4H-SiC [P63mc], Mg on Si's site next to O on C's site, 4H polytype, charge -1, spin 1/2, on the hexagonal site of C and the quasi-cubic site of Si, about Cs symmetry, nucleus: Si with 3 C at 1.84 Å, with the most spin by r²SCAN on HSE06 geometries (remark: the isotropic part lacks core polarization) → isotropic hyperfine interaction with the ²⁹Si nucleus -138 MHz, anisotropic HF interaction constant b for ²⁹Si (defined by A∥ = a + 2b) -51.5 MHz